Within DFT (LDA), the (001) surface of Ba2NiO4 (I4/mmm) (19.3 Å film) is found to have an E_vac − EF of 3.32 eV.

The (110) surface of Ca3Ag2Zn (P4/mmm) (10.2 Å film) was studied in DFT (LDA), where its E_vac − EF equals 3.10 eV.

The (010) surface of Co3Ni6Pd (P2_1/m, #11) (3.5 Å thick film) was studied in DFT-PBEsol, where its E_vac − EF equals 4.98 eV.

Within hybrid DFT (HSE06), the (100) surface of CoPt2Ni (I4/mmm) (3.8 Å film) (remark: doubtful: the cells may be in different spin or electronic states, so their differences needn't come from the stated change) is found to have an E_vac − EF of 5.02 eV.

Within DFT-PBEsol, a thin (0001)-oriented layer of Fe6Ge4Mg (≈13-Å-thick layer with the outermost Ge substituted by Pb, indices in the ordered crystal's lattice basis) is found to have an E_vac − EF of 4.16 eV.

The (100) surface of NPtV3 (C2/m, #12) (4.4 Å thick film) was studied in HSE03, where its E_vac − EF equals 4.71 eV.

Within HSE12, the (11-20) surface of AlLa2Pt (R3m, #160) (9.1 Å thick film) is found to have an E_vac − EF of 3.32 eV.

Within DFT (r2SCAN), the (100) surface of YPd3Au4 (Immm) (9.9 Å film) is found to have an E_vac − EF of 4.44 eV.

A thin (001)-oriented layer of Au2Cu3 (approximately 15 Å thick, with Li on the outermost Au sites) was studied in hybrid DFT (HSE06), where its E_vac − EF equals 3.02 eV.

The (100) surface of BiLaY (P4/nmm, #129) (11.5 Å thick film) was studied in DFT-PBEsol, where its E_vac − EF equals 3.20 eV.

The (100) surface of Ag8Al (I4/mmm, #139) (4.3 Å thick film) was studied in hybrid DFT (HSE06) (remark: doubtful), where its E_vac − EF equals 4.07 eV.

The (001) surface of Ge2NbSc2Ti (P-4m2, #115) (7.3 Å thick film) was studied in DFT (LDA), where its E_vac − EF equals 3.04 eV.

Within HSE12s, the (100) surface of GaNi3Pt4 (I4/mmm, #139) (5.8 Å thick film) (remark: doubtful: the cells may be in different spin or electronic states, so their differences needn't come from the stated change) is found to have an E_vac − EF of 4.73 eV.

The (100) surface of Y5TeSe5 (C2/m) (12.2 Å film) was studied in hybrid DFT (HSE06) (remark: doubtful), where its E_vac − EF equals 3.13 eV.

Within HSE12s, the (100) surface of Ti5In2Sb (I4/mmm) (10.4 Å film) is found to have an E_vac − EF of 4.17 eV.

The (10-10) surface of Mo2Zn (P-3m1) (15.3 Å film) was studied in DFT (LDA), where its E_vac − EF equals 4.36 eV.

A (110) film of LaY4Au5 (about 10 Å thick, with Ni for the outermost Au) was studied in DFT-PBEsol, where its E_vac − EF equals 3.00 eV.

The (110) surface of Fe4MnV5 (P4/mmm, #123) (8.0 Å thick film) was studied in DFT (r2SCAN) (remark: doubtful), where its E_vac − EF equals 4.54 eV.

The (100) surface of BaEu2NiO5 (Immm) (5.7 Å film) was studied in DFT-PBEsol, where its E_vac − EF equals 3.19 eV.

Within rev-vdW-DF2, a 2D sheet of niobium ditelluride (P6_3/mmc, #194) (thickness of 3 layers) is found to have an E_vac − EF of 4.86 eV.

Within DFT (LDA), the (110) surface of Al3MnNi2 (P4/mmm, #123) (7.9 Å thick film) is found to have an E_vac − EF of 4.76 eV.

The (101) surface of Ge2TaZr2 (P4/mbm, #127) (9.9 Å thick film) was studied in HISS, where its E_vac − EF equals 3.86 eV.

The (001) surface of Co3Mo (Pmmn, #59) (8.8 Å thick film) was studied in DFT (r2SCAN) (remark: doubtful), where its E_vac − EF equals 4.28 eV.

Within DFT (r2SCAN), a thin (110)-oriented layer of Cu2RuY8 (≈10-Å-thick layer with the outermost Y substituted by Gd, indices in the ordered crystal's lattice basis) is found to have an E_vac − EF of 2.85 eV.